Computed values

Task: estimate the PBEsol result for TeMoO6 (space group P4/mbm) (under 10 GPa pressure).
Answer: calculated smallest direct gap 0.616 eV

Q: What does HSE06@PBE give for LaYAl2O6 (space group R32) ((0001)-plane biaxial strain: -0.8%)?
A: The calculated band gap is 6.6 eV.

Q: What does PET-OMAD-S (machine-learned potential) give for Ta2WMo2C5 (space group P3m1)?
A: The elastic constant C44 is 173.8 GPa, the Poisson's ratio (Hill average) is 0.250, the longitudinal speed of sound in a polycrystal is 6.697 km/s, the transverse speed of sound in a polycrystal is 3.865 km/s and the elastic Debye temperature is 580.9 K.

Task: estimate the rev-vdW-DF2 result for Mn2AsCl (space group P4mm) ((001)-plane biaxial strain: +2.4%).
Answer: largest spin moment on one atom 3.577 μB, energy relative to the unstrained cell 2.083 meV/atom and mean in-plane stress, positive in tension 0.881 GPa

Task: estimate the RPBE result for Ba2PbWO6 (space group I4/m).
Answer: hole mass (harmonic mean over directions) 0.423 m_e

Task: estimate the rSCAN result for CrTaC2 (space group R-3m).
Answer: formation energy -0.4 eV/atom

Q: What does PBEsol give for YInGa2N4 (space group I-4)?
A: The volume is 14 Å³/atom.

Task: estimate the EAM (force field) result for FeSi-type AlPt.
Answer: volume 15 Å³/atom